First-principles data

PET-OMat-S (machine-learned potential) predicts that FePd3Cu3Al (P-4m2, tetragonal) ((001) biaxial strain, ε = +0.8%) has a strain energy per atom of 0.833 meV per atom and an average in-plane stress (tensile positive) of 1.205 GPa. r²SCAN predicts that gallium monoarsenide (GaAs) (uniaxial strain ε = +2% along [111]) has a strain energy per atom of 3.915 meV per atom and a uniaxial stress (tension positive) of 2.744 GPa. PET-OMAD-S (machine-learned potential) gives NbTi3C4 (Pmmm, orthorhombic) ((001) biaxial strain, ε = +1.2%) a strain energy per atom of 4.501 meV per atom and an average in-plane stress (tensile positive) of 5.745 GPa. MACE-MPA-0 (machine-learned potential) gives B1 yttrium(III) nitride (under uniaxial strain of -4.5% in the [110] direction, other dimensions fixed) a strain energy per atom of 33.24 meV per atom and a uniaxial stress (tension positive) of -16.83 GPa. PBEsol predicts that Mg4TeO7 (F-43m) (-3.6% biaxial strain in the (001) plane, other dimensions held) has a strain energy per atom of 30.64 meV per atom and an average in-plane stress (tensile positive) of -10.74 GPa. PBEsol predicts that sodium tetrafluoroaurate(III) (NaAuF4) (I4/mcm, tetragonal) ((110) biaxial strain, ε = -1%) has a strain energy per atom of 0.665 meV per atom and an average in-plane stress (tensile positive) of -0.816 GPa. MACE-MPA-0 (machine-learned potential) predicts that CdInAlO4 (R3m, rhombohedral) (uniaxial strain ε = -1% along [0001]) has a strain energy per atom of 0.779 meV per atom and a uniaxial stress (tension positive) of -1.965 GPa. MEAM (force field) predicts that dhcp aluminium (+3% (0001) biaxial strain, out-of-plane dimension fixed) has a strain energy per atom of 15.53 meV per atom and an average in-plane stress (tensile positive) of 4.602 GPa. PET-OMAD-S (machine-learned potential) gives Na3OCl (Pm-3m, cubic) ((111) biaxial strain, ε = -2%) a strain energy per atom of 3.189 meV per atom and an average in-plane stress (tensile positive) of -1.424 GPa. rigid-ion Morse (force field) predicts that ordered Mg0.5Zn0.5O (Pm, monoclinic) ((001) biaxial strain, ε = +0.5%) has a strain energy per atom of 0.518 meV per atom and an average in-plane stress (tensile positive) of 1.790 GPa. PBE gives TiVO3 (R3c, rhombohedral) (-2.4% (11-20) biaxial strain, out-of-plane dimension fixed) (remark: doubtful) a strain energy per atom of 6.538 meV per atom. rigid-ion Morse (force field) gives ordered Mg0.4Zn0.6O (Cm, monoclinic) (+2.4% (001) biaxial strain, out-of-plane dimension fixed) a strain energy per atom of 12.01 meV per atom and an average in-plane stress (tensile positive) of 6.434 GPa. LDA predicts that In6PAs5 (P3m1, trigonal) ((0001) biaxial strain, ε = +2.4%) has a strain energy per atom of 10.96 meV per atom and an average in-plane stress (tensile positive) of 2.695 GPa. PET-OMat-S+D3(BJ) (machine-learned potential) gives ordered In0.25Ga0.25Al0.5N (P3m1, trigonal) ((0001) biaxial strain, ε = -1%) a strain energy per atom of 2.843 meV per atom and an average in-plane stress (tensile positive) of -3.896 GPa. MACE-MPA-0 (machine-learned potential) gives gamma-tellurium(IV) oxide ((001) biaxial strain, ε = +0.75%) a strain energy per atom of 0.287 meV per atom and an average in-plane stress (tensile positive) of 0.357 GPa. PBE+D3(BJ) gives NbW2MoSe8 (P3m1, trigonal) ((0001) biaxial strain, ε = -2.4%) a strain energy per atom of 16.91 meV per atom and an average in-plane stress (tensile positive) of -5.665 GPa. MACE-MPA-0 (machine-learned potential) predicts that ordered Cd0.5Hg0.5S0.5Se0.5 (P3m1, trigonal) (under uniaxial strain of +1.6% in the [0001] direction, other dimensions fixed) has a strain energy per atom of 1.790 meV per atom and a uniaxial stress (tension positive) of 1.244 GPa. RPBE predicts that Ca2Sc2CAs2 (P-6m2, hexagonal) (uniaxial strain ε = +3.6% along [0001]) has a strain energy per atom of 8.504 meV per atom and a uniaxial stress (tension positive) of 3.127 GPa. PBEsol predicts that Sn2GeSi7 (Imm2) (+3% shear strain between [001] and [100]) has a strain energy per atom of 3.561 meV per atom and a shearing stress of 1.674 GPa. rigid-ion Morse (force field) gives cubic perovskite barium titanium oxide ((001) biaxial strain, ε = -3%) a strain energy per atom of 16.65 meV per atom and an average in-plane stress (tensile positive) of -7.278 GPa. PET-MAD-S 1.6 (machine-learned potential) predicts that HfTiN (Cmmm, orthorhombic) (-3% (100) biaxial strain, out-of-plane dimension fixed) has a strain energy per atom of 41.67 meV per atom and an average in-plane stress (tensile positive) of -17.32 GPa. LDA gives Tl4Ga4S3Se5 (P3m1) (-1% biaxial strain in the (0001) plane) a strain energy per atom of 1.272 meV per atom and an average in-plane stress (tensile positive) of -0.789 GPa. PET-OMat-S (machine-learned potential) predicts that ordered Hf0.2Zr0.4Ti0.4N (Immm, orthorhombic) ((001) biaxial strain, ε = -1%) has a strain energy per atom of 3.340 meV per atom and an average in-plane stress (tensile positive) of -4.870 GPa. rigid-ion Morse (force field) predicts that cubic strontium titanium oxide (-4.5% (001) biaxial strain, out-of-plane dimension fixed) has a strain energy per atom of 68.55 meV per atom and an average in-plane stress (tensile positive) of -22.97 GPa.